Formula & Space group & Case & Method & Result \\
\hline
Mg2Zn3O5 & R3m & -3% uniaxial strain along [0001] & PBE & mean electron mass 0.23 electron masses \\
monoclinic Cl$_2$H$_4$MgO$_2$ & C2/m & - & PBE & mean distance from the Mg site to its 2 nearest neighbours 2.044 Å \\
rhombohedral C$_4$GeSn$_5$ & R3m & at 2.5 GPa & AM05 & volume 18 Å³ per atom \\
orthorhombic C$_3$PbSi$_3$Sn & Pmm2 & - & PBE & energy of formation 0.3 eV per atom \\